Crystal  Symmetry  Case  Theory  Remark  Result
monoclinic BiSbSeTe2  C2/m, #12  freestanding sheet, 1 layer thick  HSE06@PBE  -  VBM depth below vacuum 5.3 eV
1T-platinum diselenide  P-3m1, #164  freestanding sheet, N = 2 layers  GGA-PBE  -  EA 4.6 eV
trigonal TiSiC2  P3m1, #156  aluminum-on-titanium substitution (Al_Ti), 1 in every 9 substituted  rSCAN  doubtful: it includes the strain energy of another functional's geometry  substitutional energy 1.5 eV
orthorhombic TaMo(010) slab  Cmmm, #65  11.5 Å slab  GGA-PBEsol  -  near-Fermi-level density of states (DOS, window half-width ≈ 0.2 eV) 0.822 states/eV per atom
monoclinic RbAgHfTe3(001) slab  P21/m, #11  10.0 Å slab  LAK  doubtful: it includes the strain energy of another functional's geometry  specific surface energy 0.2 J/m²
hexagonal WVS4  P-6m2, #187  chromium-on-tungsten substitution (Cr_W), 1 in every 4 substituted  PBE+D3(BJ)  -  length of lattice vector a 3.130 Å; c 11.81 Å; mean distance between the dopant and its 6 nearest neighbours 2.324 Å; lattice volume change on a per-atom basis -1.271 %
InAlSb2  R3m  (11-20) surface, 9.1 Å film  LDA  -  EA 4.0 eV
orthorhombic sodium hydroxide  Pbcm, #57  neutral hydrogen interstitial (H_i), 24-atom cell, chemical potentials of the pure elements  r²SCAN  doubtful: it includes the strain energy of another functional's geometry  defect formation energy 3.2 eV